First-principles data

dehydrated a-SiO₂ (strained, exposed Si sites, 1.4 free OH nm⁻²), surface Si atom (bonded to 3 O, and to C of the adsorbate; 1.3 Å below the adsorbate-free surface's top heavy atom) beside reacted CF2 (inserted into a surface Si-O bond), surface coverage 0.69 nm⁻² by PBEsol ΔSCF on r²SCAN+rVV10 geometries (remark: its lab check passed, but had no case like this; one small patch, and a learned potential made the glass; the surface is metastable, as it has a lower form; other products may be lower) → Si 2p3/2 core-electron binding energy (CEBE) from the adsorbate-free substrate's vacuum level on a scale anchored to one measured line 108.59 eV, Si 2p3/2 relative binding energy (substrate line set to zero) 0.02 eV
pristine (0001) facet of β-phase Si₃N₄, surface Si atom (bonded to H and 3 N; 0.2 Å below the adsorbate-free surface's top heavy atom; one of 2 alike) beside reacted SiH4 (split into SiH3 (on N and Si) and H (on Si)), surface coverage 0.67 nm⁻² by PBEsol ΔSCF on r²SCAN+rVV10 geometries (remark: its lab check passed, but had no case like this; the surface is metastable, as it has a lower form; other products may be lower) → Si 2p3/2 core-electron binding energy (CEBE) from the adsorbate-free substrate's vacuum level on a scale anchored to one measured line 107.14 eV, Si 2p3/2 relative binding energy (substrate line set to zero) 0.41 eV
hydrogen-passivated Si₀.₅Ge₀.₅(100)-2×1 surface (one H on each dimer atom), surface Si atom (bonded to 2 Si and Ge, and to F of the adsorbate; 2.9 Å below the adsorbate-free surface's top heavy atom) beside reacted ClF3 (split into Cl (on Si) and 3 × F (on Si)), surface coverage 0.82 nm⁻² by PBEsol ΔSCF on r²SCAN+rVV10 geometries (remark: one random arrangement of the alloy; other products may be lower) → Si 2p3/2 core-electron binding energy (CEBE) from the adsorbate-free substrate's vacuum level on a scale anchored to one measured line 105.00 eV, Si 2p3/2 relative binding energy (substrate line set to zero) 0.92 eV
clean Cu(111), Si atom (bonded to 3 H, and to 2 Cu of the surface) of intact adsorbed Si2H6, surface coverage 1.14 nm⁻² by r²SCAN ΔSCF on r²SCAN+rVV10 geometries (remark: its lab check passed, but had no case like this; partly dissociated, with a bond stretched by over 18%; at best metastable, as a reacted form is lower) → EB(Si 2p3/2) (EF = 0, calibrated to one experimental line) 99.80 eV